| crystal | system | functional | remark | result |
|---|---|---|---|---|
| amorphous SiO2 film surface with an areal OH density of 4.1/nm² | reaction [C4H7O2]* + Hf(NMe2)4 → NMe2* + [C4H7O2]Hf(NMe2)3 (Hf(NMe2)4 = tetrakis(dimethylamido)hafnium) at a full inhibitor layer of butanoic acid (bound by nPrCOOH + OH* → C4H7O2* + H2O; 3.4 per nm²), 1.45 nm² periodic slab model | rev-vdW-DF2//r2SCAN+rVV10 | not checked against measurements; one patch of a glass that a learned potential made; the separated products may be too high; the slab has a lower form | reaction energy (from the separated reactants to the separated products) -0.28 eV |
| scission of SiF4* into SiF3* and F* on the (011) face of IrSi terminated by Si (axes b < a < c) | - | optB88-vdW//rev-vdW-DF2 | not checked against measurements | reaction energy (each species adsorbed separately) -1.25 eV |
| bare Mo(110) surface | reaction [C4H9S]* + MoCp2H2 → H* + [C4H9S]MoH(C5H5)2* (MoCp2H2 = bis(cyclopentadienyl)dihydridomolybdenum) at a full inhibitor layer of butanethiol (bound by BuSH → C4H9S* + ½ H2; 5.9 per nm²), less one molecule per cell,, 1.54 nm² periodic slab model | rev-vdW-DF2//r2SCAN+rVV10 | not checked against measurements | reaction energy (from the separated reactants to the adsorbed products) -0.08 eV; reaction energy (from the separated reactants to the separated products) 1.64 eV |
| amorphous Si3N4 with surface densities of 4.3 NH2 and 4.3 NH per nm² | reaction Mo(NMe2)4 → MoC8H24N4* (in which the surface's N-Si bond parts; Mo(NMe2)4 = tetrakis(dimethylamido)molybdenum), 1.16 nm² periodic slab model | r2SCAN+rVV10 | not checked against measurements; a structure isn't fully relaxed; its edge-sharing tetrahedra may be unusually reactive; one patch of a glass that a learned potential made; other bonds change too; the slab has a lower form | reaction energy (from the separated reactants to the adsorbed products) -1.34 eV |
| amorphous Ta2O5 with 4.7 OH per nm² | reaction O-H* + Hf(NMe2)4 → O-Hf(NMe2)3* + HNMe2 (Hf(NMe2)4 = tetrakis(dimethylamido)hafnium) at a full inhibitor layer of bis(dimethylamino)dimethylsilane (bound by SiMe2(NMe2)2 + H* → SiC4H12N* + C2H7N; 3.1 per nm²), less one molecule per cell,, 1.27 nm² cell | ωB97M-V//r2SCAN+rVV10 | not checked against measurements; one patch of a glass that a learned potential made; the slab has a lower form | reaction energy (from the separated reactants to the adsorbed products) -1.99 eV; reaction energy (from the separated reactants to the separated products) -1.50 eV |
| CHCHCCHCHO* + O* → CCHCCHCHO* + OH* on Ru(0001) | - | rev-vdW-DF2 | not checked against measurements | reaction energy (each species adsorbed separately) 0.49 eV |
| the reaction TaF5* + AlCl2* → TaF4* + AlCl2F* on Al-terminated Al3Ta(110) | - | RPBE//rev-vdW-DF2 | this method puts whole depositions too far uphill | reaction energy (each species adsorbed separately) -0.92 eV |
| dissociation of adsorbed TaH3 into TaH2* and H* on Si-terminated TaSi2(10-12) | - | rev-vdW-DF2 | this method puts whole depositions too far uphill; the surface itself rearranges | reaction energy (each species adsorbed separately) -0.09 eV |
| cyclo[CH(SiH3)CHCHCHCH]* -> (Cp)* + SiH3* on Si-terminated Mo3Si(110) | - | rev-vdW-DF2 | not checked against measurements | reaction energy (each species adsorbed separately) 0.03 eV |
| elementary step AlH(CH3)2Cl* + Ir(CO)3* → Ir(CH3)(CO)3* + AlH(CH3)Cl* on Al/Ir-terminated IrAl(110) | - | RPBE//rev-vdW-DF2 | this method puts whole depositions too far uphill; a bond is so stretched that an adsorbate may be little more than its pieces | reaction energy (each species adsorbed separately) -0.28 eV |
| the reaction Si(CH3)3(N(C(CH3)(NCH3))(CH3))* → Si(CH3)2(N(C(CH3)(NCH3))(CH3))* + CH3* on Cu(111) | - | optB88-vdW//rev-vdW-DF2 | not checked against measurements | reaction energy (each species adsorbed separately) 0.39 eV |
| bare W(110) surface | reaction AlMe2(OiPr) → AlC4H10O* + CH3* (AlMe2(OiPr) = isopropoxodimethylaluminium) at a full inhibitor layer of acetylacetone (enol) (bound by Hacac → C5H7O2* + ½ H2; 2.7 per nm²), 1.48 nm² periodic slab model | rev-vdW-DF2//r2SCAN+rVV10 | not checked against measurements | reaction energy (from the separated reactants to the adsorbed products) 0.05 eV |